ωB97X-D3(BJ) predicts that gaseous SnF(OH)⁺ (doublet, cation of: fluoro(hydroxo)tin) has a Sn–F distance of 1.871 angstrom, a Sn–O distance of 1.931 angstrom and a F–Sn–O angle of 111 °.

HSE06 on r2SCAN geometries predicts that an O atom (bonded to 1 In, 1 Ga and 2 Zn; to 1 In and 3 Zn without the defect; 2.70 Å from the defect) at an O vacancy (charge +2; the missing O was bonded to 1 In, 1 Ga and 2 Zn; nearest metals Ga at 2.0 Å, Zn at 2.1 Å, Zn at 2.6 Å, In at 2.7 Å and Zn at 3.2 Å) in amorphous oxide with a metal composition of In:Ga:Zn = 1:1:4 (remark: such values missed their lab check; a learned potential made the glass; includes a lasting rearrangement of the glass) has a ¹⁷O NMR quadrupolar coupling parameter C_Q of 3.60 MHz.

r2SCAN+rVV10 on rescaled rev-vdW-DF2 geometries predicts that Cl_Si in tetragonal MoSi₂(110) (Mo/Si termination, site depth 4.5 Å) (remark: the same calculation in rev-vdW-DF2 missed its lab check on pure metals) has an E_sub (Cl from HCl(g) − ½H₂(g), Si to Si(s)) of 4.25 eV.

DD-PBE0 on HSE06 geometries gives Fe on Si's site in alpha-quartz SiO2 in P3221 (charge -2, spin 2, about C2 symmetry) a summed spin population Σρ(Fe) of 3.75 electrons, a summed spin population Σρ(O) of 0.23 electrons and a summed spin population Σρ(Si) of 0.03 electrons.